Simulation summary

Compound	Space group	System	Functional	Remark	Result
orthorhombic ordered In0.25Al0.75P0.75Sb0.25	Pmm2, no. 25	(001)-plane biaxial strain: -3%	PET-OMAD-S (machine-learned potential)	-	energy relative to the unstrained cell 12.90 meV/atom; mean in-plane stress, positive in tension -3.000 GPa
monoclinic Sr3Ca3GeO8	C2/m, no. 12	(001)-plane biaxial strain: -3%	PET-OMat-S+D3(BJ) (machine-learned potential)	-	energy relative to the unstrained cell 22.57 meV/atom; mean in-plane stress, positive in tension -8.294 GPa
cuprite Cu2O	-	(111)-plane biaxial strain: +1.5%	PET-MAD-S 1.6 (machine-learned potential)	-	energy relative to the unstrained cell 0.937 meV/atom; mean in-plane stress, positive in tension 0.761 GPa
tetragonal AgGaSe2	P-4m2, no. 115	+2.4% [110] uniaxial strain, lateral dimensions fixed	PET-OMat-S (machine-learned potential)	-	energy relative to the unstrained cell 2.798 meV/atom; uniaxial stress, positive in tension 1.433 GPa
tetragonal Sr2Ca2Bi2S	I4/mmm, no. 139	-3% [001] uniaxial strain	PET-MAD-S 1.6 (machine-learned potential)	-	energy relative to the unstrained cell 8.619 meV/atom; uniaxial stress, positive in tension -2.745 GPa
tetragonal PtS	P4_2/m, no. 84	(001)-plane biaxial strain: +1.5%	SevenNet-l3i5 (machine-learned potential)	-	energy relative to the unstrained cell 4.288 meV/atom; mean in-plane stress, positive in tension 2.547 GPa
chalcopyrite AgGaTe2	-	(110)-plane biaxial strain: -3%	PET-OMat-S (machine-learned potential)	-	energy relative to the unstrained cell 11.80 meV/atom; mean in-plane stress, positive in tension -1.976 GPa
tetragonal ordered Al0.5In0.5N	P-4m2, no. 115	+3% [100] uniaxial strain, lateral dimensions fixed	optB88-vdW	-	energy relative to the unstrained cell 10.20 meV/atom; uniaxial stress, positive in tension 8.139 GPa
tetragonal ZrSiO4	I4_1/amd, no. 141	(110) plane strained biaxially by +2%, remaining dimensions unchanged	DFT (PBEsol)	-	energy relative to the unstrained cell 12.96 meV/atom; mean in-plane stress, positive in tension 9.624 GPa
Ca2SF2	P-3m1	+4.5% shear strain between [0001] and [1-100]	r2SCAN+D4	-	energy relative to the unstrained cell 5.610 meV/atom; shear stress 2.314 GPa
rhombohedral Cd4BeTe5	R3m, no. 160	+1% [0001] uniaxial strain	DFT (PBEsol)	-	energy relative to the unstrained cell 0.608 meV/atom; uniaxial stress, positive in tension 0.618 GPa
tiemannite (HgSe)	-	-1.5% [111] uniaxial strain	MACE-MPA-0 (machine-learned potential)	-	energy relative to the unstrained cell 1.142 meV/atom; uniaxial stress, positive in tension -0.770 GPa
tetragonal Ti2Sn	I4/mmm, no. 139	strained +3.6% in shear between [001] and [100]	PET-OMAD-S (machine-learned potential)	-	energy relative to the unstrained cell 6.488 meV/atom; shear stress 3.227 GPa
orthorhombic ordered Zn0.2Cd0.8S0.2Se0.8	Imm2, no. 44	strained +1.5% in shear between [100] and [010]	MACE-MPA-0 (machine-learned potential)	-	energy relative to the unstrained cell 0.166 meV/atom; shear stress 0.126 GPa
BaScGeF	P4/nmm	+2% biaxial strain in the (110) plane	BEEF-vdW	-	energy relative to the unstrained cell 4.291 meV/atom; mean in-plane stress, positive in tension 1.397 GPa
β-Sn	I41/amd	-2.4% uniaxial strain along [100]	DFT (PBEsol)	doubtful	energy relative to the unstrained cell -1.250 meV/atom